Calculated properties

## the aqueous cleavage of the Si-O bond of SiF3-OSiH3 (a cluster model of SiO2) by water, 1 further explicit water, in pure water, associative path
DLPNO-CCSD(T)/CBS//B3LYP-D4 plus ωB97M-V/SMD solvation results
remark: this method missed its lab check
reactant-complex free energy at 25 °C, referenced to the free reactants: 20.6 kJ mol⁻¹
G_rel of the 1st intermediate (adduct, T = 25 °C, referenced to separated reactants): 24.1 kJ mol⁻¹
ΔG(TS2, 2 H transfers) vs. separated reactants at 25 °C: 66.1 kJ mol⁻¹
ΔG of the second intermediate vs. separated reactants (adduct, 25 °C): 38.3 kJ mol⁻¹
ΔG(TS3, Si–O cleavage) vs. separated reactants at 25 °C: 38.5 kJ mol⁻¹
Gibbs free energy change from the separated reactants to the product complex at 25 °C: 29.0 kJ mol⁻¹

## Ga vacancy near the Al2SiO5/GaN(0001) interface, 3.5 Å into the GaN from interface 1, the Ga face, (0001), of GaN against Al2SiO5, at a site bonded to 4 N
HSE06 hybrid DFT results
remark: one site in one model; a metastable level; this method missed its lab check
ET,vert(0→-1) − EV(GaN): 2.00 eV
reorganisation energy released in charge state -1 after vertical charge transition from 0: 0.47 eV
ET,vert(-1→0) − EV(GaN): 0.88 eV
reorganisation energy released in charge state 0 after vertical charge transition from -1: 0.66 eV
ΔQ between the relaxed geometries of charge states 0 and -1: 3.2 amu^½ Å

## the transition state of the gas-phase oxidative addition RhCl3 + HBr → RhHBrCl3, triplet path
ωB97X-D3(BJ) results
Br-H distance (breaking bond): 1.91 Å
Br-H Mayer bond order (breaking bond): 0.29
forming Rh–Br bond length: 2.39 Å
Mayer bond order of the developing rhodium–bromine bond: 0.82
forming Rh–H bond length: 1.55 Å
Mayer bond order of the developing rhodium–hydrogen bond: 0.67

## HfS2 (P-3m1) with Cl on 5.56% of the S sites (1.7×10²¹ cm⁻³), bulk layered crystal, periodic array of neutral dopants, at the undoped r2SCAN+rVV10 lattice, no spin-orbit coupling
LAK on r2SCAN+rVV10 geometries results
remark: not checked against measurements
impurity potential seen by electrons 0.17 eV from EC at a crystal momentum transfer of 0.76 Å⁻¹ (rms matrix element × V_cell): 18 eV Å³

## reaction Al(EtCp)(CH3)* → Al(EtCp)* + CH3* on Al-terminated Ni2Al3(10-11)
harmonic transition-state theory on rev-vdW-DF2 results
remark: this method missed its lab check on barriers; an adsorbate's ring lies on the surface, and has nearly left its metal; the barrier may be too low, as DFT didn't follow the whole path
log10(kf/s⁻¹) at 200 °C: 9.1
log10(kf/s⁻¹) at 300 °C: 9.9
log10(kf/s⁻¹) at 400 °C: 10.5

## hydroxylated α-Al2O3(0001) (15.3 bridging OH/nm²), band of the O-H stretch of hydrogen-bonded OH bonded to two Al (the lower in wavenumber of 2 such; one mode per cell) at the reacting site after the step O-H* + Si(nPr)Cl3 → O-Si(nPr)Cl2* + HCl, 1.4 nm² cell
rev-vdW-DF2 results
remark: such values missed their lab check in r2SCAN+rVV10; the product may have lower forms
wave number (harmonic): 3529 cm^-1

## vacant Si site near the boundary between Al2O3 and a Si(001) substrate, 4.6 Å into the Si from interface 1, the upper (001) face of Si against Al2O3, at a site bonded to 4 Si
HSE06 hybrid DFT results
remark: one site in one model; one charge is only metastable; a nearby site is lower; a lower state of another sort isn't counted; includes a wider rearrangement of the stack; not converged with the cell's size; this method missed its lab check; includes rebonding
vertical CTL (+1 → 0) referenced to the Si VBM: 0.45 eV
reorganisation energy released in charge state 0 after vertical charge transition from +1: 0.60 eV
ΔQ between the relaxed geometries of charge states +1 and 0: 11.0 amu^½ Å

## layered hexagonal Zn0.67Mg0.33O with Ga donors on 8.33% of the cation sublattice and compensating metal-site vacancies on 4.17% of it, flat layers imposed, stress-free, one quasi-random Zn26Mg16Ga4O48 cell
r2SCAN+rVV10 results
effective coordination number of zinc: 4.6
mean Zn bond length: 2.031 Å
effective coordination number of magnesium: 4.6
mean Mg bond length: 2.017 Å
effective coordination number of gallium: 4.4
mean Ga bond length: 1.914 Å

## wurtzite ZnO (P6_3mc, no. 186), hydrogen-on-oxygen substitution (H_O), charge +1
r2SCAN + T-matrix results
remark: not checked against measurements; the defect's scattering is probably a little low; a charged defect's resonance can depend on the cell's size; rough, as an atom is too loosely held to be harmonic
lowest phonon scattering resonance frequency (sharp or broad) from phase-shift analysis: 1.0 THz

## a-Ga-Zn-O (cation ratio Ga:Zn = 5:1), O atom (bonded to 2 Ga and 1 Zn; 3.00 Å from the defect) at interstitial H (charge +1; as a hydroxyl; nearest metals Ga at 2.4 Å, Ga at 2.5 Å, Ga at 2.7 Å, Ga at 3.1 Å and Ga at 3.4 Å)
HSE06 on r2SCAN geometries results
remark: such values missed their lab check; a learned potential made the glass; includes a lasting rearrangement of the glass
¹⁷O QCC (C_Q): 4.77 MHz

## a-SiO2 surface at a coverage of 4.1 OH/nm², band of the antisymmetric Si-O stretch of O bonded to C and Si (mixed with the O-C stretch of CH3 bonded to O; one mode per cell) at the reacting site after the step O-H* + Si(nPr)(OMe)3 → O-Si(OMe)3* + C3H8, 1.5 nm² cell
r2SCAN+rVV10 results
remark: one small patch, and a learned potential made the glass; the product may have lower forms
average interatomic distance in the bonds that stretch: 1.617 Å
Cartesian spring constant between the bonded atoms along the internuclear axis: 27.3 eV/Å²
relative weight of the specified vibration in the band: 59 %

## clean NiSi(010) surface (indexed in Pnma with b as the shortest axis), surface Ni atom (bonded to 4 Si, and to Hf of the adsorbate; 0.1 Å below the adsorbate-free surface's top heavy atom) beside intact adsorbed Hf(NMe2)4, coverage 0.44 per nm²
PBEsol ΔSCF on r2SCAN+rVV10 geometries results
remark: its lab check passed, but had no case like this; the thin slab distorts; the surface is metastable, as it has a lower form; partly dissociated, with a bond stretched by over 18%
ΔBE(Ni 2p3/2) vs. the substrate peak: -0.64 eV

## amorphous In-Zn oxide (In:Zn = 5:1), O atom (bonded to 4 In; 3.00 Å from the defect) at an O vacancy (charge +2; the missing O was bonded to 3 In; nearest metals In at 2.1 Å, In at 2.1 Å, In at 2.7 Å, Zn at 3.0 Å and In at 3.8 Å)
r2SCAN meta-GGA results
remark: not checked against measurements; a learned potential made the glass; without the cell's charged background, about 0.2 eV higher per unit of positive charge; with the core hole its sign may differ
O 1s binding energy shift without final-state effects, relative to the O average in the defect-free film: -0.02 eV
ΔEB(O 1s, initial state) with respect to the same site in the defect-free cell: -0.04 eV

## cubic Sc2O3 (Ia-3), interstitial F
DD-RSH-CAM results
remark: the guest may have taken a host atom's site; this charge state isn't settled
dNN(F–Sc) at q = +3: 2.12 Å

## the aqueous cleavage of the Si-Si bond of SiF2-Si on an edge of a ten-atom cage cut from silicon and capped with H, as on a (100) face (a cluster model of silicon) by water (helped by NH3), 3 further explicit waters, etchant at 1 mol/L, associative path
ωB97M-V/SMD//B3LYP-D4 results
remark: this method missed its lab check
gas-phase electronic contribution to ΔG‡ at 25 °C: -57.4 kJ mol⁻¹
ΔΔG‡_solv (continuum model, 25 °C): 17.1 kJ mol⁻¹
zero-point energy contribution to the Gibbs free energy of activation at 25 °C: 10.3 kJ mol⁻¹
thermal enthalpy contribution to the Gibbs free energy of activation at 25 °C: -1.0 kJ mol⁻¹
entropic component of the activation free energy (−TΔS, 25 °C): 60.1 kJ mol⁻¹

## defect complex V_O + 2 H near the heterointerface of an amorphous Al2O3 film on amorphous SiO2, 2.6 Å into the amorphous Al2O3 from interface 1
r2SCAN meta-GGA results
remark: one site in one model; the passivant doesn't stay bonded at the defect; includes a wider rearrangement of the stack; the same calculation in HSE06 missed its lab check
(+2/0) charge transition level above the VBM of amorphous Al2O3: 2.34 eV